{"compound": "cubic gallium(III) arsenide", "system": "vacant arsenic site neighboring a hydrogen interstitial defect (Va_As–H_i), charge -1, spin 1/2, about C1 symmetry, nucleus: Ga with 4 As at 2.45 to 2.46 Å, 4.13 Å from the atom with the most spin", "method": "HSE06", "remark": "this charge is never the stable one", "spin density integrated over the atom's Voronoi cell [electrons]": 0.028, "site-projected net spin of s character (PAW sphere) [electrons]": 0.009, "p-projected spin magnetization within the atom's PAW sphere [electrons]": 0.013, "atomic d spin population ρ_d (PAW sphere) [electrons]": 0.003}
{"compound": "β-trisilicon tetranitride", "system": "titanium substitutional on silicon neighboring a vacant nitrogen site (TiSi–VN), charge 0, spin 1/2, on the N site with 3 Si at a mean 1.73 Å, about Cs symmetry, nucleus: Si with 4 N at 1.70 to 1.75 Å, 2.96 Å from the atom with the most spin, mean of 2 alike", "method": "HSE06", "spin density integrated over the atom's Voronoi cell [electrons]": 0.003, "site-projected net spin of s character (PAW sphere) [electrons]": 0.002, "p-projected spin magnetization within the atom's PAW sphere [electrons]": 0.002}
{"compound": "4H-carborundum", "system": "arsenic substitutional on silicon neighboring an oxygen substitutional on carbon (AsSi–OC), 4H polytype, charge +2, spin 1/2, on the hexagonal site of C and the quasi-cubic site of Si, about Cs symmetry, nucleus: C with 4 Si at 1.87 to 1.89 Å, 4.64 Å from the atom with the most spin", "method": "r2SCAN on HSE06 geometries", "spin density integrated over the atom's Voronoi cell [electrons]": 0.025}
{"compound": "diamond cubic Si", "space_group": "Fd-3m", "system": "Ge on Si's site next to Zn on Si's site, charge +1, spin 3/2, about C3v symmetry, nucleus: Ge with 3 Si at 2.39 Å and 1 Zn at 2.49 Å, part of the defect, 2.49 Å from the atom with the most spin", "method": "HSE06", "remark": "the ground state is unsure; probably depends on the cell's size; sensitive to the k-mesh", "spin density integrated over the atom's Voronoi cell [electrons]": 0.261, "site-projected net spin of s character (PAW sphere) [electrons]": 0.010, "p-projected spin magnetization within the atom's PAW sphere [electrons]": 0.152, "atomic d spin population ρ_d (PAW sphere) [electrons]": 0.005}
{"compound": "HfZrO4", "space_group": "Pc", "system": "vacancy of O, polar orthorhombic phase, Hf and Zr in alternate (001) planes, charge -1, spin 1/2, on the O site with 2 Hf and 2 Zr at a mean 2.19 Å, about C1 symmetry, nucleus: Hf with 6 O at 2.04 to 2.23 Å, 3.39 Å from the atom with the most spin", "method": "HSE06", "spin density integrated over the atom's Voronoi cell [electrons]": 0.113, "site-projected net spin of s character (PAW sphere) [electrons]": 0.002, "p-projected spin magnetization within the atom's PAW sphere [electrons]": 0.003, "atomic d spin population ρ_d (PAW sphere) [electrons]": 0.060}
{"compound": "monoclinic hafnium dioxide", "system": "nitrogen substitutional on oxygen neighboring a nitrogen substitutional on oxygen (NO–NO), charge +1, spin 1/2, on the O site with 3 Hf at a mean 2.08 Å and the O site with 3 Hf at a mean 2.08 Å, about C1 symmetry, nucleus: Hf with 6 O at 2.05 to 2.25 Å and 1 N at 2.19 Å, 2.19 Å from the atom with the most spin", "method": "DD-PBE0 on HSE06 geometries", "spin density integrated over the atom's Voronoi cell [electrons]": 0.006}
{"compound": "zinc-blende SiGe", "system": "vacant silicon site (VSi), an ordered alloy, charge +1, spin 1/2, about C3v symmetry, nucleus: Si with 4 Ge at 2.40 to 2.41 Å, 2.41 Å from the atom with the most spin, mean of 3 alike", "method": "PBEsol on HSE06 geometries", "remark": "sensitive to the k-mesh", "spin density integrated over the atom's Voronoi cell [electrons]": 0.041}
{"compound": "alpha-quartz silicon dioxide", "space_group": "P3_221", "system": "fluorine substitutional on oxygen neighboring a vacant silicon site (FO–VSi), charge -2, spin 1/2, about C1 symmetry, nucleus: Si with 4 O at 1.58 to 1.66 Å, 3.54 Å from the atom with the most spin", "method": "PBEsol on HSE06 geometries", "remark": "HSE06, which gave the structure, may spread the hole too far", "spin density integrated over the atom's Voronoi cell [electrons]": 0.018}
{"compound": "sinoite (disilicon dinitride oxide)", "system": "carbon substitutional on nitrogen neighboring a vacant oxygen site (CN–VO), charge 0, spin 1/2, about C1 symmetry, nucleus: Si with 1 O at 1.63 Å, 2 N at 1.72 to 1.73 Å and 1 C at 1.81 Å, 1.81 Å from the atom with the most spin", "method": "r2SCAN on HSE06 geometries", "spin density integrated over the atom's Voronoi cell [electrons]": 0.014}
{"compound": "cubic yttrium(III) oxide", "space_group": "Ia-3", "system": "oxygen interstitial (O_i), charge -1, spin 1/2, about C1 symmetry, nucleus: Y with 6 O at 2.24 to 2.30 Å, 4.21 Å from the atom with the most spin", "method": "DD-PBE0 on HSE06 geometries", "remark": "this charge is never the stable one", "spin density integrated over the atom's Voronoi cell [electrons]": 0.003}
{"compound": "InGaZnO4 (indium gallium zinc oxide)", "space_group": "P2/m", "system": "hafnium substitutional on indium neighboring an oxygen interstitial (Hf_In–O_i), Ga and Zn ordered in rows, charge +2, spin 1/2, on the In site with 6 O at a mean 2.19 Å, about Cs symmetry, nucleus: Hf with 7 O at 2.04 to 2.30 Å, part of the defect, 2.3 Å from the atom with the most spin", "method": "r2SCAN on HSE06 geometries", "spin density integrated over the atom's Voronoi cell [electrons]": -0.006}